Calculated properties

[TASK] near-interface O interstitial in the o-Hf0.5Zr0.5O2(100)/a-SiO2 stack, in a-SiO2, 0.5 Å from interface 2, nearest neighbours 1 O + 1 Zr (q = 0) and 1 Hf + 1 Si + 1 Zr (q = -2) (remark: one site in one model; a metastable level in HSE06; the defect moves or rebonds away from this site; the same calculation in HSE06 missed its lab check): transition level above valence band of orthorhombic Hf0.5Zr0.5O2 (0/-1) = 1.12 eV, transition level above valence band of orthorhombic Hf0.5Zr0.5O2 (-1/-2) = 0.99 eV